Calculated properties

formula  symmetry  case  method  mean density of states in a window of roughly ±0.2 eV centred on E_F [states/eV per atom]
MoPt5Cu4  P4/mmm  (110) surface, 3.9 Å film  vdW-DF2  1.066
Ca2N2S  C2/c  -  DFT-PBEsol  0.499
hafnium zirconium nitride Hf2ZrN2  R3m  (11-20) slab, 9.6 Å film  vdW-DF-cx  0.653
D022 TaNi3(100)  -  7.2 Å film  DFT (LDA)  0.983